## 15R-SiC, under biaxial strain of -1.2% in the (0001) plane
revTPSS results
me*: 0.34 m₀
expt.: unstrained SiC (15R, R3m): electron mass = 1 m_e

## Na5Cl4I (P4/mmm)
DFT-PBE results
me*: 0.38 m₀

## PbZnSSe (P3m1)
DFT (LDA) results
remark: doubtful: the gap is so narrow that the bands may be inverted
me*: 0.11 m₀

## SrC2N2Se2 (C2/c)
DFT-PBEsol results
remark: doubtful
me*: 1.49 m₀

## La4Y2O9 (R3)
DFT-PBEsol results
me*: 1.11 m₀

## Tl2LiScF6 (Fm-3m), P = 6 GPa
DFT-PBE results
me*: 0.42 m₀

## GaSBr (Pmmn)
vdW-DF-C09 results
remark: doubtful
me*: 0.62 m₀

## SrMg2CaH8 (P-3m1)
DFT-PBE results
me*: 0.64 m₀

## KScSn2O6 (P4/mmm)
SCAN results
me*: 0.26 m₀

## SbBN2 (P-3m1)
DFT (LDA) results
remark: doubtful
me*: 0.74 m₀

## W3MoS2Se6 (P3m1), uniaxially strained by +2.4% along [11-20], zero transverse strain
GFN1-xTB (tight binding) results
me*: 0.62 m₀

## cubic BaCl2 (Fm-3m)
DFT-r2SCAN results
me*: 0.40 m₀